DFT results

According to PET-OMat-S (machine-learned potential), Ag1 As1 Li1 Mn1 Te4 [I4̄, No. 82] has a mean atomic volume of 31.6 Å³ per atom.